Calculated properties

amorphous Ga24Te76 by r2SCAN+rVV10 (remark: a learned potential made the glass) => material density 5.460 g cm⁻³, Young's modulus 22.7 GPa, CN_avg 2.86, average bond length 2.725 angstrom, formation energy per atom (E_form) -0.131 eV atom⁻¹
melt-quenched amorphous Te₀.₅₆Ge₀.₂₂Sb₀.₂₂ by r2SCAN (remark: a learned potential made the glass) => static k value 41.9
melt-quenched amorphous La₀.₈₈Nb₀.₁₂Ox by r2SCAN (remark: a learned potential made the glass) => static k value 26.7
melt-quenched amorphous Si₀.₅La₀.₃₇Al₀.₁₃Ox by HSE06 (remark: a learned potential made the glass) => theoretical E_gap (incl. tail states) 5.76 eV
melt-quenched amorphous Ti₀.₇₂Nb₀.₂₈Ox by r2SCAN+rVV10 (remark: a learned potential made the glass) => material density 4.088 g cm⁻³, Young's modulus 102 GPa, average coordination number of the cations 5.58, average bond length 1.941 angstrom, formation energy per atom (E_form) -3.14 eV atom⁻¹
amorphous Sc29Hf27La27Al17 oxynitride with 40% N by r2SCAN with HSE06's shift (remark: a learned potential made the glass) => theoretical optical band gap Eg from the Tauc plot 3.51 eV, real part of the refractive index at 633 nm 2.286
melt-quenched amorphous Hf₀.₇₁Al₀.₂₁Zr₀.₀₈Ox by r2SCAN with HSE06's shift (remark: a learned potential made the glass) => theoretical optical band gap Eg from the Tauc plot 5.39 eV, real part of the refractive index at 633 nm 2.031
melt-quenched amorphous Sn₀.₄In₀.₂₇Zr₀.₂₆W₀.₀₇Ox by r2SCAN with HSE06's shift (remark: a learned potential made the glass) => theoretical optical band gap Eg from the Tauc plot 3.42 eV, real part of the refractive index at 633 nm 2.107
amorphous Ta86Ge14 oxide by r2SCAN+rVV10 (remark: a learned potential made the glass) => material density 6.909 g cm⁻³, Young's modulus 82.9 GPa, average coordination number of the cations 5.33, average bond length 1.924 angstrom, formation energy per atom (E_form) -2.86 eV atom⁻¹
melt-quenched amorphous Zn₀.₄₇Sn₀.₃₃Zr₀.₂Ox by r2SCAN+rVV10 (remark: a learned potential made the glass) => material density 5.925 g cm⁻³, Young's modulus 109 GPa, average coordination number of the cations 5.28, average bond length 2.059 angstrom, formation energy per atom (E_form) -2.12 eV atom⁻¹
melt-quenched amorphous silicon lanthanum boron oxynitride (Si₀.₅₆La₀.₃₂B₀.₁₂O₀.₈₇₂N₀.₆₀₆) by r2SCAN+rVV10 (remark: a learned potential made the glass) => material density 4.210 g cm⁻³, Young's modulus 101 GPa, average coordination number of the cations 4.94, average bond length 2.084 angstrom, formation energy per atom (E_form) -2.41 eV atom⁻¹
melt-quenched amorphous Si₀.₈₆Ba₀.₁₄Ox by r2SCAN+rVV10 (remark: a learned potential made the glass) => material density 2.853 g cm⁻³, Young's modulus 59.4 GPa, average coordination number of the cations 4.46, average bond length 1.903 angstrom, formation energy per atom (E_form) -3.02 eV atom⁻¹
melt-quenched amorphous Ta₀.₄₈Hf₀.₂₉Ba₀.₂₃Ox by r2SCAN (remark: a learned potential made the glass) => static k value 16.6
amorphous La39Sc34Hf27 oxynitride with 11% N by r2SCAN (remark: a learned potential made the glass) => static k value 22.0
melt-quenched amorphous silicon yttrium calcium oxynitride (Si₀.₇₅Y₀.₁₇Ca₀.₀₈O₀.₃₃₄N₁.₀₀₁) by r2SCAN (remark: a learned potential made the glass) => static k value 10.3
melt-quenched amorphous silicon boron aluminum oxynitride (Si₀.₇₁B₀.₂₄Al₀.₀₅O₀.₅₂₂N₀.₈₈₉) by r2SCAN (remark: a learned potential made the glass) => static k value 6.88
melt-quenched amorphous In₀.₆₁Hf₀.₂₉Sn₀.₁Ox by r2SCAN (remark: a learned potential made the glass) => static k value 17.0
melt-quenched amorphous Ta₀.₅₈Bi₀.₁₉Ti₀.₁₆Ba₀.₀₇Ox by r2SCAN with HSE06's shift (remark: a learned potential made the glass) => theoretical optical band gap Eg from the Tauc plot 4.29 eV, real part of the refractive index at 633 nm 2.160
melt-quenched amorphous Ge₀.₄Te₀.₃₈₄Se₀.₂₁₆ by r2SCAN+D3 (remark: a learned potential made the glass) => formation energy per atom (ΔEf) -0.0271 eV atom⁻¹
amorphous Zr95Hf5 oxide by r2SCAN+rVV10 (remark: a learned potential made the glass) => material density 5.750 g cm⁻³, Young's modulus 143 GPa, average coordination number of the cations 6.60, average bond length 2.133 angstrom, formation energy per atom (E_form) -3.66 eV atom⁻¹
amorphous Hf72Si19Zr9 oxynitride with 50% N by r2SCAN (remark: a learned potential made the glass) => static k value 21.4
amorphous Y53Hf47 oxynitride with 26% N by r2SCAN (remark: a learned potential made the glass) => static k value 21.5
a-Co₀.₆₁B₀.₂₆Si₀.₁₃ by r2SCAN (remark: a learned potential made the glass) => material density 7.487 g cm⁻³, CN_avg 11.6, average bond length 2.353 angstrom, formation energy per atom (E_form) -0.0981 eV atom⁻¹
melt-quenched amorphous Zn₀.₇Al₀.₃Ox by r2SCAN with HSE06's shift (remark: a learned potential made the glass) => real part of the refractive index at 633 nm 1.881